Calculated properties

Within DFT (r2SCAN), rubidium (I4/mmm, No. 139) is found to have a calculated VBM–CBM gap of 0.00 eV. In experiments on Rb (Im-3m), the band gap is 0 eV (a metal, no gap).
CN4Ta3Zr2 (P3m1, No. 156) was studied in hybrid DFT (HSE06), where its calculated VBM–CBM gap equals 0.00 eV.
Within HISS+SOC, BaIn2Se3Te (C2, No. 5) (-3% biaxial strain in the (100) plane) is found to have a calculated VBM–CBM gap of 2.48 eV.
NiAsTe (Pmn21) (on the lattice of NiAsSe) was studied in HISS, where its calculated VBM–CBM gap equals 0.00 eV.
Within HSEsol+SOC, Cu3Te2 (P4mm, No. 99) (on the lattice of Ag3Te2) is found to have a calculated VBM–CBM gap of 0.00 eV.
Within r²SCAN+D3(BJ), Li2H6S3O (Cm) is found to have a calculated VBM–CBM gap of 4.09 eV.
CdMg2Se5Zn2 (R3m, No. 160) was studied in PBEsol0, where its calculated VBM–CBM gap equals 2.91 eV.
Within DFT (r2SCAN), CaCd3O4 (Cmmm, No. 65) is found to have a calculated VBM–CBM gap of 0.79 eV.
C3Si2Ti (P3m1, No. 156) was studied in hybrid DFT (HSE06), where its calculated VBM–CBM gap equals 1.57 eV.
Fe2LaSi (R-3m, No. 166) was studied in HISS, where its calculated VBM–CBM gap equals 0.00 eV.
Within revPBE0, Pb4S3Se2Sn (Imm2, No. 44) is found to have a calculated VBM–CBM gap of 1.35 eV.
InN6Sc2Y3 (C2/m, No. 12) was studied in r²SCAN0, where its calculated VBM–CBM gap equals 2.63 eV.
Au2BaCdGa (I-4m2, No. 119) was studied in DFT-LDA, where its calculated VBM–CBM gap equals 0.00 eV.
Within B1WC, HfO4Sn (I4_1/amd, No. 141) is found to have a calculated VBM–CBM gap of 4.00 eV.
Within HSEsol, Ni5Pt (P-6m2, No. 187) is found to have a calculated VBM–CBM gap of 0.00 eV.
SnTi2V (P4/mmm, No. 123) was studied in optB86b-vdW, where its calculated VBM–CBM gap equals 0.00 eV.